{"formula": "Mn at the (20-21)[1-210] symmetric tilt grain boundary in hcp Ru", "case": "1.39 solute atoms per nm²", "xc": "r2SCAN", "remark": "this method missed its lab check", "segregation energy from its most stable site in bulk Ru (negative if bound) (most stable site) [eV]": -0.41}